* methylated amorphous SiO2 with 2.8 Si-CH3/nm² and 1.4 OH/nm² (model of SiOCH), reaction OH* + MeSO3H → O3SMe* + H2O (MeSO3H = methanesulfonic acid), 1.45 nm² periodic slab, gas held at 10 Pa: transition-state theory on HSE06-D3(BJ)//r2SCAN+rVV10 (remark: not checked against measurements; one patch of a glass that a learned potential made; the slab may have a lower form) kB T² d ln k_des/dT for the gaseous product at 250 °C 0.28 eV, log10 k_des (k_des in s⁻¹) for the gaseous product at 250 °C 11.5
* decomposition of the HCl adsorbate to Cl and H adatoms on molybdenum (110): rev-vdW-DF2 (remark: this method missed its lab check; probably too high; no saddle, as the path falls straight to the products) proposed-path barrier height above the adsorbed initial state 0.17 eV, E_max of the proposed path vs. gas-phase reactant -0.20 eV
* hydroxylated α-Al2O3(0001) with 15.3 bridging OH/nm², reaction O-H* + Ir(acac)3 → O-Ir(acac)2* + Hacac (first ligand exchange), surface supercell of 1.37 nm²: ωB97M-V//r2SCAN+rVV10 (remark: r2SCAN+rVV10 missed its lab check on barriers; a higher saddle may lie on the way; a structure isn't fully relaxed; crowded by its periodic images) energy of the transition state above the separated reactants 0.12 eV
* gas-phase dipolar dissociation HfCl3(NSi2H6) + e⁻ → HfCl3⁻ + NSi2H6⁺ (rearranged) + e⁻: r2SCAN-D4//ωB97X-D3(BJ) (remark: not checked against measurements) thermodynamic energy threshold E_thr at 0 K 9.72 eV
* OH-covered a-InGaZnO4 with 6.9 OH nm⁻², reaction O-ZnEt* + H2O → O-Zn(OH)* + C2H6 (co-reactant's ligand exchange; following O-H* + ZnEt2 → O-ZnEt* + C2H6; the grafted Zn is bonded to two O of the surface), surface supercell of 1.16 nm²: transition-state theory on RPBE//r2SCAN+rVV10 (remark: r2SCAN+rVV10 missed its lab check on barriers; one patch of a glass that a learned potential made; the barrier may be largely the molecule's release from another site) log10(rate/s⁻¹) per free site from the gas at 1 Torr, 100 °C -21.3, log10(rate/s⁻¹) per free site from the gas at 1 Torr, 200 °C -16.8, log10(rate/s⁻¹) per free site from the gas at 1 Torr, 300 °C -13.8, log10(rate/s⁻¹) per free site from the gas at 1 Torr, 400 °C -11.7
* w-GaN(0001) parallel-plate capacitor (CoAl(110) plates, shorted, V = 0), film thickness 8 cation planes, CsCl-structured CoAl strained in-plane to match the film, atomically sharp interfaces, single-domain state: r2SCAN+rVV10 (remark: not checked against measurements; sensitive to spin) internal electric field along the film normal (positive along the polarization) 4.7 MV/cm
* rock salt Al0.83Sc0.17N with In on 4.17% of the cation sites, stress-free, one quasi-random Al38Sc8In2N48 cell: r2SCAN+rVV10 effective coordination number of aluminum 5.9, mean Al bond length 2.053 Å, effective coordination number of scandium 5.9, mean Sc bond length 2.145 Å, effective coordination number of indium 5.9, mean In bond length 2.166 Å
* diamond cubic Si (Fd-3m), interstitial Mg, with the pure elements as reservoirs: r2SCAN with HSE06 band edges (remark: a lower state may be missing; not checked against measurements) defect formation energy at mid-gap 1.89 eV, energetically most favorable charge state, Fermi level halfway between VBM and CBM 2 e
* isolated neutral Mg–Zn atom pair, lowest electronic state found, relative to the separated-atom limit: scalar-relativistic LDA (remark: not checked against measurements) potential energy of interaction with the atoms 0.5 Å apart 712.0 eV, potential energy of interaction with the atoms 0.6 Å apart 412.7 eV, potential energy of interaction with the atoms 0.7 Å apart 251.9 eV, potential energy of interaction with the atoms 0.8 Å apart 151.3 eV, potential energy of interaction with the atoms 0.9 Å apart 91.64 eV, potential energy of interaction with the atoms 1 Å apart 57.37 eV
* amorphous-phase Si3N4, reaction Si-N + NH3 → Si-NH2 + H-N of one molecule with one Si-N bond, averaged over 3 representative bonds: r2SCAN+rVV10 (remark: this method missed its lab check on reaction energies; a learned potential made the glass; many such bonds gave no path; at some sites the attacked bond doesn't fully break) overall reaction energy from the free gas molecule and guest-free glass to the product (negative if downhill) 1.83 eV
* free-standing (112) slab of tetragonal (P42/nmc) HfO2 with 8 cation layers, Miller indices referred to a 3.6 × 3.6 × 5.2 Å cell, NH substituted for O, 3 per 36 Å² surface cell on each side: LDA on r2SCAN+rVV10 geometries (remark: not checked against measurements) surface energy per unit area (mean of both faces, relative to the crystal and free NH3 and H2O at 0 K) 2.9 J/m2, ΔE vs. bulk m-phase (P21/c) and free NH3 and H2O at 0 K 940.1 meV per cation, ΔE_bulk of the parent phase relative to the m-phase (P21/c) 114.6 meV per cation, ΔE_rxn of the bare slab with NH3, evolving H2O, per O exchanged for NH (negative if exothermic) 0.754 eV
* Ru (P63/mmc), free-standing 0.86 nm diameter [10-10] nanowire, 20 atoms per repeat: RPBE on rescaled r2SCAN geometries (remark: this method missed its lab check on elements' work functions) work function 4.15 eV
* normal near-interfacial Ge-Ge bond in a nitrided-GeO2-on-Ge structure ((001) orientation), 1.1 Å into the Ge from interface 2, total charge 0, reaction: Ge-Ge + H2 → Ge-H + H-Ge: r2SCAN+rVV10 (remark: one path at one site in one model; not checked against measurements) formation energy of the initial state from the neutral site and gas-phase H2 0.18 eV, energy of the transition state with respect to the neutral site plus free H2 2.72 eV, final-state energy relative to the isolated neutral site and gas-phase H2 0.98 eV
* aqueous [Ca(NH3)(H2O)7]²⁺, square antiprismatic, singlet: ωB97M-V/SMD//B3LYP-D4 with 12 explicit outer waters summed IAO partial charge of the outer waters 0.47 e
* gas-phase reaction SeH(SiMe3) → Se + SiHMe3: CCSD(T)//PBE0-D3(BJ) (remark: not checked against measurements) reaction enthalpy ΔHr at T = 298 K 262.1 kJ mol⁻¹
* platinum cluster containing 5 atoms, supported on tungsten(110), lowest-lying isomer found, unreacted with the support: RPBE (remark: the same calculation in r2SCAN+rVV10 missed its lab check) energy released per atom when isolated adatoms aggregate into the cluster (positive if exothermic) 0.07 eV, E_(N−1) + E1 − EN (adsorbed clusters and isolated adatom) 0.16 eV, ΔE per atom relative to bulk metal -1.13 eV, average energy per atom needed to remove all atoms of the cluster from the surface to vacuum as free atoms 5.95 eV, E_3 + E_2 − EN (adsorbed clusters, N the total number of atoms) 0.31 eV
* polar o-phase (Pca21) ZrO2 (100) film with 6 layers of metal ions and vacuum on both sides, substitutions of 2 N for 3 O on both sides, 1 per 26 Å² cell on each, polar c-axis: one-shot HSE06 on r2SCAN+rVV10 orbitals and geometries (remark: not checked against measurements) surface energy per unit area (mean of both faces, relative to the crystal and free NH3 and H2O at 0 K) 4.8 J/m2, ΔE vs. bulk m-phase (P21/c) and free NH3 and H2O at 0 K 1339.1 meV per cation, ΔE_bulk of the parent phase relative to the m-phase (P21/c) 62.4 meV per cation, reaction energy per 3 O replaced by 2 N in the bare film, consuming NH3 and releasing H2O (negative if favorable) 5.456 eV, ionisation energy minus that of the adsorbate-free film (taken from the bulk valence band edge, mean of both sides) -0.24 eV
* perovskite-phase CaTiO3 with Hf occupying 4 of the Ti sites in 8 formula units, one special quasirandom structure, stress-free geometry, space group P1, pseudocubic a ≤ b ≤ c, mechanically clamped single domain at 0 K: PBEsol (remark: the same calculation in r2SCAN+rVV10 missed its lab check; the cell is polar, so this may be a frozen ferroelectric's response; r2SCAN+rVV10 overestimates undoped CaTiO3's permittivity) minimum principal static relative permittivity 37.8, second-largest eigenvalue of the total (electronic + ionic) dielectric tensor 42.3, largest principal static dielectric constant 60.7
* P substituting for Rh at the Σ3 (112)[1-10] symmetric tilt grain boundary in RhAl with the CsCl structure, solute swapped for a Rh atom 1.4 Å from the plane of the boundary, one per 0.87 nm² of boundary area: r2SCAN (remark: not checked against measurements) energy of the segregated solute minus that of the solute on a substitutional site in bulk RhAl -1.34 eV
* gas-phase reaction Zr(N(CH3)2)3Cp → Zr(N(CH3)2)2Cp + N(CH3)2: a collision-limit estimate on PBE0-D3(BJ) with Lindemann falloff (remark: not checked against measurements) log k upper limit (base 10, k in s⁻¹) at 300 °C and 100 Pa N2 -10.2
* a shorted capacitor of tetragonal (P4mm) BaTiO3 (001) between TiC(001) electrodes, 16 cation planes thick, ending in TiO2 below and BaO above, rock-salt TiC strained to fit the film, abrupt single-domain model, polarized away from the top interface: PBEsol on r2SCAN+rVV10 geometries (remark: not checked against measurements; the electrode is strained by up to 8.2%; sensitive to the k-mesh; carriers spilled into the film in r2SCAN+rVV10, so barriers and fields reflect a pinned band edge, not the interface) internal electric field along the film normal (positive along the polarization) 0.0 MV/cm
* aqueous S²⁻, singlet; ligand, in any protonation state: sulfide: ωB97M-V/SMD//B3LYP-D4 with no outer waters most negative IAO atomic charge among the donor atoms -2 e
* gas-phase dissociation SiEt → Si + C2H5: r2SCAN-D4//ωB97X-D3(BJ) (remark: not checked against measurements) ΔE_diss(0 K) 2.62 eV
* hcp Re (P63/mmc), (10-10) top surface, current in that plane and perpendicular to [-12-10], single crystal with fully diffuse surfaces: PBEsol + a Boltzmann size-effect model (remark: the lattice has imaginary phonons at 295 K in one or more functionals) electrical resistivity as a 5 nm thin film at 295 K 13.9 μΩ·cm, electrical resistivity as a 10 nm thin film at 295 K 11.8 μΩ·cm, electrical resistivity as a 20 nm thin film at 295 K 10.6 μΩ·cm
* wurtzite GaN with 8.33% La on the cation sublattice, (0001) film with εxx = εyy = +3% in the film plane, one Ga44La4N48 SQS supercell, all dipoles reversed together via the layered hexagonal structure: LDA (remark: the same calculation in r2SCAN+rVV10 missed its lab check; real films switch at far lower fields) Ec (intrinsic, max. path slope, forward) 32.3 MV/cm, intrinsic coercive field for backward switching, from the steepest slope of the energy path 32.0 MV/cm
* reaction Rh(acac)3(g) + 3/2 Al(CH3)3(g) → Rh(s) + 3/2 Al(acac)(CH3)2(g) + 3/2 Hacac(g) + 3/4 C2H4(g), Hacac: acetylacetone (enol), acac: acetylacetonate: RPBE//rev-vdW-DF2 (remark: this method missed its lab check, putting depositions too far uphill) ΔEel for the reaction -3.13 eV, ΔG at 200 °C with each gas at 1 bar -4.09 eV, ΔG at 300 °C with each gas at 1 bar -4.28 eV, ΔG at 400 °C with each gas at 1 bar -4.47 eV
* solid Rh(C5H7O3)3 (C5H7O3 has SMILES COC(=O)C=C(C)[O-]), molecular crystal, space group P-1, 2 formula units per primitive cell, hypothetical packing copied from the Al analogue: rev-vdW-DF2 mean Rh-O bond length 2.009 Å, shortest intermolecular O···H distance 2.32 Å, min. intermol. H-H dist. 2.09 Å, shortest intermolecular C···H distance 2.85 Å
* gas-phase dissociation GaMe(OMe)⁻ → Ga(OMe) + CH3⁻: ωB97M-V//ωB97X-D3(BJ) (remark: not checked against measurements) ΔE_diss(0 K) 2.26 eV
* aqueous reaction H2O + H16GeSi9 (SMILES [SiH2]1[SiH]2[SiH2][SiH]3[SiH2][SiH]1[SiH2][GeH]([SiH2]2)[SiH2]3) → H18GeOSi9 (SMILES [OH][GeH]1[SiH2][SiH]2[SiH2][SiH]([SiH3])[SiH2][SiH]([SiH2]2)[SiH2]1), 1 mol dm⁻³ in pure water, undissociated forms, no explicit solvent: r2SCAN-D4/SMD//B3LYP-D4 (remark: checked against only a few measurements) free energy of reaction ΔGr (T = 25 °C) 41.3 kJ mol⁻¹
* ligand-transfer intermediate in the gas-phase reaction TaF5 + TiCl4 → TaClF4 + TiCl3F, singlet state, old and new bonds both present: PBE0-D3(BJ)//ωB97X-D3(BJ) (remark: not checked against measurements) enthalpy relative to the separated reactants at 298 K -39.9 kJ mol⁻¹
* Be-substituted polar orthorhombic Hf0.5Zr0.5O2 with Be on 3.12% of cation sites and 1.56% of the O sites vacant to compensate it, (001) thin film under 0% epitaxial strain, equal biaxial, one Zr16Hf15BeO63 SQS supercell, single-domain, Cartesian 1 along the longest lattice vector of the polar cell, 3 along +P with fluorite as the zero of polarization: LDA (remark: not checked against measurements) elastic modulus C11 385 GPa, elastic modulus C22 385 GPa, elastic modulus C33 371 GPa, elastic modulus C23 128 GPa, elastic modulus C13 122 GPa, elastic modulus C12 156 GPa
* monolayer h-BN: HSE06+D3(BJ)//r2SCAN+rVV10 (remark: a thin slab's edges, which may be those of its other face) valence band maximum relative to the vacuum level -6.57 eV, conduction band minimum relative to the vacuum level -0.90 eV